monoclinic ScAlSi$_{2}$O$_{7}$ (C2) by DFT (LDA) (remark: doubtful) => direction-averaged hole mass m$_{h}$ (harmonic mean) 2.671 mₑ
trigonal GaAl$_{2}$P$_{3}$ (P3m1), on the lattice of GaAl2As3 by DFT (LDA) => direction-averaged hole mass m$_{h}$ (harmonic mean) 0.233 mₑ
monoclinic In$_{3}$GaAl$_{2}$N$_{6}$ (Cm), -2.4% biaxial strain in the (001) plane by rev-vdW-DF2 => direction-averaged hole mass m$_{h}$ (harmonic mean) 0.384 mₑ
ordered W$_{0.5}$Mo$_{0.5}$Se$_{2}$, two-dimensional structure by DFT-PBEsol => direction-averaged hole mass m$_{h}$ (harmonic mean) 0.535 mₑ
rhombohedral ordered Mg$_{3}$As$_{1.5}$P$_{0.5}$ (R-3m) by DFT-PBEsol => direction-averaged hole mass m$_{h}$ (harmonic mean) 0.468 mₑ
rhombohedral Cs$_{2}$ZnSeSO$_{6}$ (R-3m), +0.5% biaxial strain in the (0001) plane by DFT-PBEsol (remark: doubtful) => direction-averaged hole mass m$_{h}$ (harmonic mean) 7.394 mₑ
cubic magnesium zirconium trioxide (Pm-3m) by PW91 (remark: doubtful) => direction-averaged hole mass m$_{h}$ (harmonic mean) 1.607 mₑ
monoclinic MgI$_{2}$O$_{6}$ (P2$_{1}$), +4.5% shear strain between [010] and [001] by DFT-PBE (remark: doubtful) => direction-averaged hole mass m$_{h}$ (harmonic mean) 3.917 mₑ
ScLuTa2O8 (P2) by SCAN (remark: doubtful: the cell isn't fully relaxed) => direction-averaged hole mass m$_{h}$ (harmonic mean) 2.326 mₑ
monoclinic WMo$_{3}$S$_{6}$Se$_{2}$ (Cm), +4.5% biaxial strain in the (100) plane by GFN1-xTB (tight binding) (remark: doubtful: it relaxed to a cell whose proportions differ from the given one's by over 8%) => direction-averaged hole mass m$_{h}$ (harmonic mean) 0.842 mₑ, strain energy per atom 40.17 meV per atom, mean biaxial stress (tension positive) 7.359 GPa
HfSiO4 (Cmmm), at 3 GPa by DFT-PBEsol => direction-averaged hole mass m$_{h}$ (harmonic mean) 1.663 mₑ
Na4SnO4 (P-1), -2% uniaxial strain along [001] by DFT-PBE (remark: doubtful) => direction-averaged hole mass m$_{h}$ (harmonic mean) 7.779 mₑ